DFT results

Task: estimate the GW (G₀W₀@PBE) result for cubic BaSrHfTiO6 [#216] (under biaxial strain of -2.25% in the (001) plane, other dimensions fixed).
Answer: computed smallest valence-to-conduction band gap at the same k-point 4.166 eV

Task: estimate the DFT-PBEsol result for TaVS5 [P2/m].
Answer: average distance from the S site to its first coordination shell 2.371 Å

Q: What does SevenNet-l3i5 (machine-learned potential) give for hexagonal Sc2AlBi3 [#187] (remark: without LO-TO splitting)?
A: The highest Γ-point phonon frequency is 183 cm-1.

Q: What does WC give for Ga5PAs4 [I-4]?
A: The lowest zone-center optical phonon frequency (negative if imaginary) is 87.04 cm-1.

Task: estimate the DFT-r2SCAN result for trigonal LaScAl2O6 [#164] (+0.5% (10-10) biaxial strain).
Answer: hole conductivity effective mass (directional harmonic mean) 1.731 m_e, E(ε) − E(0) 0.432 meV/atom and mean biaxial stress (tension positive) 1.170 GPa

Q: What does SevenNet-l3i5 (machine-learned potential) give for tetragonal In4GaPAs4 [#107]?
A: The ΔH_f is 0.0 eV per atom.

Q: What does r2SCAN+rVV10 give for wurtzite aluminum monophosphide [#186]?
A: The computed electronic band gap is 2.3 eV.
When AlP (F-43m) is measured, the band gap is 2.45 eV (300 K).

Q: What does DFT-r2SCAN give for Al2AsSb [P-4m2]?
A: The ΔH_f is -0.4 eV per atom.

Q: What does DFT-r2SCAN give for tetragonal La2CH2 [#119]?
A: The a-axis lattice constant is 4.284 Å, the unit cell dimension c is 14.29 Å, the density is 3.694 g/cm^3, the average nearest-neighbor distance ⟨d_NN⟩ is 2.411 Å, the shortest H nearest-neighbour distance is 2.386 Å and the first-shell H bond distance (max.) is 2.449 Å.

Task: estimate the DFT-PBE result for trigonal WNiP8 [#163].
Answer: net spin moment 0.0 μB per atom

Q: What does DFT-r2SCAN give for tetragonal ordered Sn0.1Si0.4Ge0.5 [#82] (-1% uniaxial deformation along [100])?
A: The hole conductivity effective mass (directional harmonic mean) is 0.154 m_e, the E(ε) − E(0) is 0.892 meV/atom and the uniaxial stress (tension positive) is -1.185 GPa.

Task: estimate the PW91 result for InMnO3 [P63/mmc].
Answer: net spin moment 0.8 μB per atom